Compound  System  Functional  Remark  Pseudocubic lattice parameter, shortest axis [Å]  Intermediate pseudo-cubic cell parameter [Å]  Long-axis lattice parameter of the pseudocubic cell [Å]
polar orthorhombic (Pca21) Hf0.5Zr0.5O2 with Sc on 12.5% of the cation sites and compensating vacancies on 3.12% of the O sites  clamped to the polar phase's (111) plane at -2% biaxial strain, in its own lowest orientation, one quasi-random Hf14Zr14Sc4O62 cell  DFT (LDA)  not checked against measurements; the best-oriented polar phase is strongly distorted  4.994  5.017  5.093
N-doped antipolar Pbca ZrO2 (3.12% of anion sites) with charge-compensating vacancies on 1.56% of the O sites  clamped to the polar phase's (111) plane at 0% biaxial strain, in its own lowest orientation, Zr32O61N2 cell  r2SCAN+rVV10  not checked against measurements  5.043  5.112  5.259
monoclinic P21/c phase of HfO2 with 1.56% of the O atoms removed for charge compensation and 6.25% of the cations replaced by La, layer by layer, in adjacent cation planes normal to the b axis of the ferroelectric phase  stress-free, Hf30La2O63 cell  DFT-HSE06  not checked against measurements  5.158  5.210  5.322
P42/nmc-phase Hf0.75Zr0.25O2 whose cation sites are 6.25% Ca and whose O sites are 3.12% vacant, the vacancies compensating the dopant  stress-free, one quasi-random Hf23Zr7Ca2O62 cell  DFT-r2SCAN  not checked against measurements; the tetragonal cell is distorted, and is tetragonal only on average  5.108  5.108  5.155
non-polar orthorhombic (Pbcn) Hf0.5Zr0.5O2 with La on 3.12% of the cation sites and H on 1.56% of the anion sites  stress-free, one quasi-random Zr16Hf15LaO63H cell  DFT-PBEsol  not checked against measurements  4.978  5.199  5.671
Ba-doped polar orthorhombic Hf0.5Zr0.5O2 (Pca2₁) with Ba on 6.25% of cation sites and charge-compensating vacancies on 3.12% of O sites  clamped to the polar phase's (001) plane at 0% biaxial strain, in its own lowest orientation, one quasi-random Hf15Zr15Ba2O62 cell  DFT-r2SCAN  not checked against measurements  5.051  5.138  5.313
HfO2 in the antipolar Pbca structure, dual-substituted on the cation sublattice with 9.38% Y and 9.38% V  stress-free, one quasi-random Hf26Y3V3O64 cell  DFT-PBEsol  not checked against measurements  4.984  5.049  5.211
ZrO2 in the tetragonal P42/nmc phase with 6.25% strontium and 12.5% niobium substitution on the cation sublattice  stress-free, one quasi-random Zr26Nb4Sr2O64 cell  DFT-r2SCAN  not checked against measurements; the tetragonal cell is distorted, and is tetragonal only on average  5.109  5.133  5.346
antipolar orthorhombic (Pbca) ZrO2 with Y on 6.25% of the cation sites and H on 3.12% of the anion sites  stress-free, one quasi-random Zr30Y2O62H2 cell  DFT-PBEsol  not checked against measurements  5.034  5.091  5.255
antipolar orthorhombic (Pbca) ZrO2 with Ga on 6.25% of the cation sites and compensating vacancies on 1.56% of the O sites  clamped to the polar phase's (111) plane at -2% biaxial strain, in its own lowest orientation, one quasi-random Zr30Ga2O63 cell  DFT-PBEsol  not checked against measurements  4.974  5.045  5.197
monoclinic (P21/c) Hf0.75Zr0.25O2 with Ti on 6.25% of the cation sites  stress-free, one quasi-random Hf23Zr7Ti2O64 cell  DFT-HSE06  not checked against measurements  5.114  5.160  5.298
ZrO2:Ho (6.25 cat%) in the monoclinic P21/c phase with compensating V_O on 1.56% of sites  stress-free, one quasi-random Zr30Ho2O63 cell  r2SCAN+rVV10  not checked against measurements  5.168  5.227  5.328
orthorhombic antipolar Hf0.5Zr0.5O2 (space group No. 61, Pbca) containing tin on 6.25% of its cation sites  clamped to the polar phase's (001) plane at 0% biaxial strain, in its own lowest orientation, one quasi-random Hf15Zr15Sn2O64 cell  r2SCAN+rVV10  not checked against measurements  5.013  5.036  5.255
Sr-doped polar orthorhombic Hf0.5Zr0.5O2 (Pca2₁) with Sr on 3.12% of cation sites and charge-compensating vacancies on 1.56% of O sites  clamped to the polar phase's (111) plane at -2% biaxial strain, in its own lowest orientation, one quasi-random Zr16Hf15SrO63 cell  r2SCAN+rVV10  not checked against measurements  5.012  5.053  5.215
polar orthorhombic (Pca21) HfO2 with Sn on 6.25% of the cation sites  clamped to the polar phase's (111) plane at -2% biaxial strain, in its own lowest orientation, one quasi-random Hf30Sn2O64 cell  r2SCAN+rVV10  not checked against measurements  4.986  5.003  5.188
Y-doped polar orthorhombic Hf0.5Zr0.5O2 (Pca2₁) with Y on 12.5% of cation sites and charge-compensating vacancies on 3.12% of O sites  clamped to the polar phase's (111) plane at -2% biaxial strain, in its own lowest orientation, one quasi-random Hf14Zr14Y4O62 cell  DFT (LDA)  not checked against measurements  5.022  5.056  5.151
Y:HfO2 in the antipolar Pbca phase, 12.5 cation% Y, with compensating V_O on 3.12% of O sites  clamped to the polar phase's (001) plane at 0% biaxial strain, in its own lowest orientation, one quasi-random Hf28Y4O62 cell  DFT-r2SCAN  not checked against measurements  5.069  5.116  5.261
tetragonal (P42/nmc) HfO2 co-doped with La on 3.12% and Y on 3.12% of the cation sites, with compensating vacancies on 1.56% of the O sites  stress-free, one quasi-random Hf30LaYO63 cell  r2SCAN+rVV10  not checked against measurements; the tetragonal cell is distorted, and is tetragonal only on average  5.090  5.092  5.168
polar orthorhombic (Pca21) ZrO2 with Sc on 12.5% of the cation sites and compensating vacancies on 3.12% of the O sites  clamped to the polar phase's (111) plane at 0% biaxial strain, in its own lowest orientation, one quasi-random Zr28Sc4O62 cell  DFT-PBEsol  not checked against measurements; the best-oriented polar phase is strongly distorted  5.053  5.096  5.219
Al-doped polar orthorhombic ZrO2 (Pca2₁) with Al on 12.5% of cation sites and charge-compensating vacancies on 3.12% of O sites  clamped to the polar phase's (111) plane at 0% biaxial strain, in its own lowest orientation, one quasi-random Zr28Al4O62 cell  DFT (LDA)  not checked against measurements; the best-oriented polar phase is strongly distorted  4.967  5.022  5.168
ZrO2 in the tetragonal P42/nmc phase with 6.25% barium and 12.5% niobium substitution on the cation sublattice  stress-free, one quasi-random Zr26Nb4Ba2O64 cell  DFT-PBEsol  not checked against measurements; the tetragonal cell is distorted, and is tetragonal only on average  5.127  5.132  5.308
N-substituted t-phase Hf0.5Zr0.5O2 (space group P42/nmc), 3.12% of anion sites N, 1.56% of O sites vacant for charge compensation  clamped to the polar phase's (001) plane at -2% biaxial strain, in its own lowest orientation, one quasi-random Hf16Zr16O61N2 cell  DFT-PBEsol  not checked against measurements  4.935  5.131  5.134
Hf0.75Zr0.25O2:Sc (12.5 cat%) in the monoclinic P21/c phase with compensating V_O on 3.12% of sites  stress-free, one quasi-random Hf21Zr7Sc4O62 cell  r2SCAN+rVV10  not checked against measurements  5.123  5.169  5.274
non-polar orthorhombic (Pbcn) Hf0.5Zr0.5O2 with N on 3.12% of the anion sites and F on 3.12% of the anion sites  stress-free, one quasi-random Hf16Zr16O60N2F2 cell  r2SCAN+rVV10  not checked against measurements  4.980  5.199  5.655